Computed values

Bi4Si5CO18 (Pm) was studied in HSE06, where its total magnetic moment per atom equals 0.0 μB per atom.